luzonite-type InGa₃P₄ by PET-OMat-S (machine-learned potential) => V/N 22.2 Å3/atom
orthorhombic ZrNiSi₂ (Pmn2₁), (100) slab, 5.8 Å film by PBEsol => electronic DOS in a window of about ±0.2 eV centered on the Fermi energy 0.625 states/eV per atom
tetragonal BaIr₂P₂ (I4/mmm), (101) slab, 3.8 Å film by PBE => electronic DOS in a window of about ±0.2 eV centered on the Fermi energy 1.041 states/eV per atom
orthorhombic Y₂Sc₃N₅ (Immm), (010) slab, 9.3 Å film by PBEsol (remark: doubtful: the gap is so narrow that the bands may be crossed or inverted) => computed band gap 0.03 eV